Compound; Space group; Case; Method; Remark; Result
monoclinic HfO2; -; carbon-tin pair (C(O)–Sn(Hf)), charge +1, spin 1/2, on the O site with 3 Hf at a mean 2.08 Å, about C1 symmetry, nucleus: O with 1 C at 1.41 Å and 2 Hf at 2.13 to 2.22 Å, 1.41 Å from the atom with the most spin; hybrid DFT (HSE06); this charge is never the stable one; "¹⁷O A_iso -6.80 MHz; axial component of the ¹⁷O hyperfine tensor, (A∥ − A_iso)/2 -13.1 MHz; atomic spin population (Voronoi partitioning) 0.081 electrons; net s-electron spin within the atom's projector augmented-wave sphere 0.001 electrons; Np↑ − Np↓ in the atom's PAW sphere 0.049 electrons"
α-Al2O3; -; mercury-on-aluminum substitution (Hg(Al)), charge +2, spin 1/2, about C1 symmetry, nucleus: O with 3 Al at 1.87 to 2.04 Å and 1 Hg at 2.18 Å, with the most spin; DD-PBE0 on HSE06 geometries; -; "¹⁷O A_iso -45.7 MHz; axial component of the ¹⁷O hyperfine tensor, (A∥ − A_iso)/2 -58.7 MHz; e²qQ/h for ¹⁷O -5.77 MHz; atomic spin population (Voronoi partitioning) 0.338 electrons"
monoclinic ZrO2; P21/c; La on Zr's site next to Ti on Zr's site, charge 0, spin 1/2, about C1 symmetry, nucleus: O with 1 O at 2.16 Å and 3 Zr at 2.16 to 2.20 Å, with the most spin; r2SCAN on HSE06 geometries; "a lower, rearranged state exists; in a test radical the isotropic part was over 25% off the all-electron value"; "¹⁷O A_iso -94.9 MHz; axial component of the ¹⁷O hyperfine tensor, (A∥ − A_iso)/2 -94.6 MHz"